Simulation summary

Task: estimate the DFT-PBEsol result for MnNiO2 [Cmmm, #65].
Answer: total magnetic moment per atom 1.10 μ_B/atom

Task: estimate the MS-B86bl result for CoCu4 [C2/m, #12].
Answer: total magnetic moment per atom 0.35 μ_B/atom

Q: What does MS-B86bl give for HfFeIrZn [F-43m, #216]?
A: The total magnetic moment per atom is 0.19 μ_B/atom.

Measurements on unstrained LaFeO3 (orthorhombic perovskite, Pnma) find a saturation moment per atom of 0.0088 μB (single crystal, in a saturating field, weak ferromagnetic moment of canted antiferromagnet, bulk).
Task: estimate the DFT (LDA) result for rhombohedral LaFeO3 [R-3c] (-3% uniaxial strain along [0001], other dimensions held).
Answer: total magnetic moment per atom 0.75 μ_B/atom